Calculated properties

At the r2SCAN level, trigonal Al3PN2 (space group P3m1, trigonal) shows a density of 2.917 g cm⁻³, an average nearest-neighbour interatomic distance of 1.965 Å, a lattice constant a of 3.316 Å, a lattice parameter c of 8.367 Å and an average N-site bond length (4 nearest neighbors) of 1.970 Å.

According to PBEsol, tetragonal K2Mg2PSb (space group P4mm, tetragonal) has a density of 2.801 g cm⁻³, an average nearest-neighbour interatomic distance of 2.974 Å, a lattice constant a of 4.587 Å, a lattice parameter c of 7.877 Å and an average K-site bond length (13 nearest neighbors) of 3.675 Å.

According to HSE06, orthorhombic CrB4 (space group Immm, orthorhombic) (+0.8% uniaxial strain along [100]) has a lowest optical phonon frequency at Γ (imaginary shown as negative) of 375.3 1/cm.

According to PET-MAD-S 1.6 (machine-learned potential), monoclinic Ag2CdThTe4 (space group P2/m, monoclinic) has an incompressibility of 42 GPa.